OH-terminated α-cristobalite SiO₂(101) with 4.9 single Si-OH groups per nm², band of the Si-O stretch of O bonded to Al and Si (mixed with the Al-O stretch of O bonded to Al and Si; one mode per cell) at the reacting site before the step Al-O-H* + Hf(NMe2)4 → Al-O-Hf(NMe2)3* + HNMe2 (earlier: AlMe3 monomer binds at O-H and loses Me as CH4, then H2O replaces the grafted group's Me with OH, releasing CH4 (twice)), 1.6 nm² surface cell by GGA-PBEsol (remark: such values missed their lab check in r2SCAN+rVV10) -> harmonic frequency 1095 cm^-1